DFT results

| Formula | Space group | System | Method | Remark | Result |
|---|---|---|---|---|---|
| LiTaRuSi | F-43m | neutral Si-on-Ru antisite (Si_Ru), 32-atom cell | TM | doubtful | net spin magnetisation per cell 0.276 Bohr magnetons; max. atomic spin moment m_s 0.029 Bohr magnetons |
| 2H-ScCuO2 | - | Re on the Sc site (Re_Sc), 12.5% Re | LDA+U | - | net spin magnetisation per cell 2 Bohr magnetons; max. atomic spin moment m_s 1.432 Bohr magnetons |
| CuInBrI3 | P1 | Se substituting for I (site 3 of 3), 1 in 15 | PBEsol+D3(BJ) | - | net spin magnetisation per cell 0.999 Bohr magnetons; max. atomic spin moment m_s 0.223 Bohr magnetons |
| La2Zr2GeO9 | C2/m | P substituting for O (site 3 of 7), 1 in 18 | r2SCAN | - | net spin magnetisation per cell 1 Bohr magnetons; max. atomic spin moment m_s 0.406 Bohr magnetons |
| SrRuIrO6 | P312 | neutral H interstitial defect (H_i), 27-atom cell | r2SCAN | doubtful | net spin magnetisation per cell 4 Bohr magnetons; max. atomic spin moment m_s 1.449 Bohr magnetons |
| ScAuOSe | P21 | neutral Au vacancy (2-fold site), 32-atom cell | r²SCAN+D3(BJ)-ATM | doubtful | net spin magnetisation per cell 0.333 Bohr magnetons; max. atomic spin moment m_s 0.087 Bohr magnetons |
| Al3As2Sb | Pm | neutral As vacancy defect (v_As) (site 4 of 4), 48-atom cell | r²SCAN+D3(BJ)-ATM | - | net spin magnetisation per cell 1 Bohr magnetons; max. atomic spin moment m_s 0.135 Bohr magnetons |
| GaAlSb2 | I-42d | Ti substituting for Al, 1 in 10 | r2SCAN | - | net spin magnetisation per cell 1 Bohr magnetons; max. atomic spin moment m_s 0.940 Bohr magnetons |
| Sc4In3N7 | Imm2 | C on the N site (C_N) (site 3 of 7), 1 in 14 | r²SCANh | doubtful | net spin magnetisation per cell 0.500 Bohr magnetons; max. atomic spin moment m_s 0.202 Bohr magnetons |
| ScFe4Ga | F-43m | Nb on the Sc site (Nb_Sc), 1 in 4 | r2SCAN | doubtful | net spin magnetisation per cell 33.41 Bohr magnetons |
| HfTiN2O | I4mm | vanadium on the Ti site, 1 in 5 | PBEsol | doubtful: the moment doesn't fit the electron count, so bands are partly filled on this k-mesh | net spin magnetisation per cell 0.777 Bohr magnetons; max. atomic spin moment m_s 0.567 Bohr magnetons |
| half-Heusler TiPtGe | F-43m | vanadium on the Ge site, 25% V | HSE06 | doubtful | net spin magnetisation per cell 2.999 Bohr magnetons |
| tetragonal LaVO4 | I41/amd | Zn substituting for V, 1 in 6 | WC | - | net spin magnetisation per cell 3 Bohr magnetons; max. atomic spin moment m_s 0.606 Bohr magnetons |
| Hg3Zn5FeSe9 | P3 | far pair | PBEsol | doubtful: the moment doesn't fit the electron count, so bands are partly filled on this k-mesh | net spin magnetisation per cell 8.222 Bohr magnetons; max. atomic spin moment m_s 3.246 Bohr magnetons |
| CoPtPdNi | I-4m2 | neutral C interstitial defect (C_i), 32-atom cell | r2SCAN | doubtful | net spin magnetisation per cell 26.12 Bohr magnetons |
| KAsS3 | P2_1 | neutral S-on-As antisite (S_As), 30-atom cell | PBEsol | - | net spin magnetisation per cell 1 Bohr magnetons; max. atomic spin moment m_s 0.213 Bohr magnetons |
| β-HfMo2O8 | C2/c | Ta on the Hf site (Ta_Hf), 1 in 4 | r2SCAN | - | net spin magnetisation per cell 1 Bohr magnetons; max. atomic spin moment m_s 0.189 Bohr magnetons |
| Ba2CN2Br2 | C2/m | Te on the Br site (Te_Br), 1 in 8 | PBEsol+D3 | - | net spin magnetisation per cell 1 Bohr magnetons; max. atomic spin moment m_s 0.670 Bohr magnetons |
| Rh7Ni2 | P-31m | Pt on the Ni site (Pt_Ni), 1 in 6 | PBEsol | doubtful | net spin magnetisation per cell 3.413 Bohr magnetons |
| K4CdBi2 | R-3m | neutral Bi vacancy, 28-atom cell | r2SCAN | doubtful | net spin magnetisation per cell 0.000 Bohr magnetons; max. atomic spin moment m_s 0.000 Bohr magnetons |
| B-type Sc2O3 | C2/m | Fe substituting for Sc (site 3 of 3), 1 in 12 | r²SCAN+rVV10 | - | net spin magnetisation per cell 5 Bohr magnetons; max. atomic spin moment m_s 3.970 Bohr magnetons |
| WV2O6 | P42/mnm | Mn substituting for V, 1 in 8 | HSE12s | - | net spin magnetisation per cell 18 Bohr magnetons; max. atomic spin moment m_s 3.755 Bohr magnetons |
| Al7P5As2 | Cm | neutral Al vacancy (site 1 of 7), 42-atom cell | PBEsol | doubtful: the moment doesn't fit the electron count, so bands are partly filled on this k-mesh | net spin magnetisation per cell 0.622 Bohr magnetons; max. atomic spin moment m_s 0.103 Bohr magnetons |
| LiBaInCl6 | P312 | Se on the Cl site (Se_Cl), 16.7% Se | MVS | - | net spin magnetisation per cell 1 Bohr magnetons; max. atomic spin moment m_s 0.537 Bohr magnetons |
| Al5As4Sb | Cm | neutral Al vacancy (site 5 of 5), 50-atom cell | r2SCAN | doubtful: the moment doesn't fit the electron count, so bands are partly filled on this k-mesh | net spin magnetisation per cell 0.745 Bohr magnetons; max. atomic spin moment m_s 0.261 Bohr magnetons |
| CuAu-ordered CuAlSe2 | P-4m2 | Zn on the Cu site (Zn_Cu), 1 in 8 | MS-B86bl | doubtful | net spin magnetisation per cell 0.920 Bohr magnetons |
| MgCd2ZnTe4 | Pm | Al substituting for Zn, 1 in 4 | PBEsol+D3(BJ) | doubtful | net spin magnetisation per cell 0.000 Bohr magnetons; max. atomic spin moment m_s 0.000 Bohr magnetons |
| KNa2AsI6 | R3 | neutral K vacancy defect (v_K), 40-atom cell | r2SCAN | - | net spin magnetisation per cell 1 Bohr magnetons; max. atomic spin moment m_s 0.092 Bohr magnetons |
| ε-GaSe | - | Ir on the Se site (Ir_Se) (site 2 of 2), 25% Ir | r²SCAN+D3(BJ) | doubtful: the moment doesn't fit the electron count, so bands are partly filled on this k-mesh | net spin magnetisation per cell 0.528 Bohr magnetons; max. atomic spin moment m_s 0.536 Bohr magnetons |
| MgBiO3 | R3 | Pb substituting for Bi (site 1 of 2), 25% Pb | r2SCAN | - | net spin magnetisation per cell 1 Bohr magnetons; max. atomic spin moment m_s 0.190 Bohr magnetons |
| Ba3ZrTi2O9 | Amm2 | H on the O site (H_O) (next to 1 Ti), 1 in 18 | PBEsol | doubtful | net spin magnetisation per cell 0.363 Bohr magnetons; max. atomic spin moment m_s 0.125 Bohr magnetons |
| CaCuW2O8 | P-1 | P on the O site (P_O) (site 4 of 4), 1 in 32 | r2SCAN | - | net spin magnetisation per cell 3 Bohr magnetons; max. atomic spin moment m_s 0.684 Bohr magnetons |